DFT results

Pb2TiSnO6 [P4/mmm]; PBE (remark: doubtful); mean electron effective mass 0.75 electron masses
Zr₂CN [#74]; PBE; density 6.867 g/cm³; mean distance to the nearest neighbour 2.321 Å; lattice constant a 6.581 Å; lattice constant b 9.310 Å; lattice constant c 6.582 Å
TiGeO4 [Cmmm]; PW91; computed band gap 1.29 eV
hafnium zirconate [#65]; PBEsol (remark: doubtful: it includes the strain energy of another functional's geometry); formation energy -3.55 eV per atom
TiNbVN₃ (titanium niobium vanadium nitride) [#44], uniaxially strained by +3% along [100]; SevenNet-l3i5 (machine-learned potential); volume 9.9 Å³ per atom
InGa2P3 [Cmc21], +2% uniaxial strain along [100]; HSE06@PBE; computed smallest direct gap 1.734 eV
HfSi₃C₂Ge₂ [#156]; rev-vdW-DF2; density of states within about 0.4 eV of the Fermi level 0.266 states/eV per atom
SnGeSi2O8 [Pmmm]; PBE; mean electron effective mass 0.33 electron masses
tetragonal BaFe2As2 [I4/mmm], -2.25% biaxial strain in the (110) plane; PBE (remark: doubtful); computed band gap 0.00 eV [lab value: unstrained BaFe2As2 (phase not stated): band gap = 0 eV (a metal, no gap)]
GeSc2Se2Te2 [I-4m2]; SevenNet-l3i5 (machine-learned potential); volume 26.4 Å³ per atom
fluorite-type CoSi2 [Fm-3m], +2% biaxial strain in the (001) plane; LDA; lowest optical phonon at the zone centre (negative if imaginary) 318.2 cm⁻¹
In₂Al₃P₂As₃ [#160]; MACE-MPA-0 (machine-learned potential) (remark: without LO-TO splitting); highest zone-center phonon frequency 421 cm⁻¹
Ca₃AsSb [#25]; vdW-DF-cx; formation energy -0.96 eV per atom
Co2Pt3Si10 [I4/mmm], at 4.5 GPa; PBEsol; volume 14.1 Å³ per atom
InGaSb₂ (indium gallium antimonide) [#156]; LDA (remark: without LO-TO splitting); highest zone-center phonon frequency 211 cm⁻¹
Mn-Fe-Co-Ni compound MnFeCoNi₅ [#25], -0.5% (001) biaxial strain; PBEsol; longest distance from Mn to its first shell of neighbours 2.500 Å; strain normal to the (001) plane 0.591 %
La₃Si₂N₃O₄ [#71], +1.5% (001) biaxial strain; revTPSS; computed band gap 1.17 eV
SnMgO2, sheet; r2SCAN; lowest optical phonon at the zone centre (negative if imaginary) 194.8 cm⁻¹
Na2CO3 [C2/m], +1.5% biaxial strain in the (001) plane, other dimensions held; PBE; computed band gap 3.75 eV
V-Pt-Ni compound VPtNi [#44], -3.6% (010) biaxial strain; PBE; lattice constant a 2.591 Å; lattice constant b 3.830 Å; lattice constant c 7.732 Å; density 13.19 g/cm³; mean distance to the nearest neighbour 2.571 Å; shortest distance from Ni to its first shell of neighbours 2.581 Å
Cu₂BaGeO₄ [#164]; PBEsol; density of states within about 0.2 eV of the Fermi level 0.658 states/eV per atom; spin polarisation near the Fermi level -47.41 %; largest spin moment on one atom 0.121 μB
Fe3Ge [Pm-3m]; LDA; lowest optical phonon at the zone centre (negative if imaginary) 177.4 cm⁻¹
Sb₂SeTe₂ [#166], cell parameters taken from Ga₂SeTe₂; LDA (remark: doubtful); density of states within about 0.2 eV of the Fermi level 0.063 states/eV per atom
Ba₃HfTi₂O₉ (barium hafnium titanium oxide) [#99]; RPBE; computed smallest direct gap 1.998 eV
SrGa₂TiO₆ (strontium gallium titanium oxide) [#155]; PBEsol; mean electron effective mass 1.10 electron masses
PbSnO₂ (lead tin oxide) [#99], +3.6% (001) biaxial strain, out-of-plane dimension fixed; LDA (remark: without LO-TO splitting); highest zone-center phonon frequency 392 cm⁻¹
ZrHfC2 [Pmmn]; TPSS (remark: doubtful: it includes the strain energy of another functional's geometry); formation energy -1.08 eV per atom
cotunnite-type barium dichloride; HSE06@PBE; computed smallest direct gap 6.335 eV
Ru3RhAl4 [Im-3m]; rVV10; volume 13.7 Å³ per atom
Al₂PAs [#156]; PBEsol; volume 21.6 Å³ per atom
ScInGaN₃ (scandium indium gallium nitride) [#156], uniaxially strained by +0.75% along [1-100]; GW (G₀W₀@PBE); computed band gap 1.29 eV
Mo4S5SeTe2 [P3m1]; rev-vdW-DF2; volume 19.8 Å³ per atom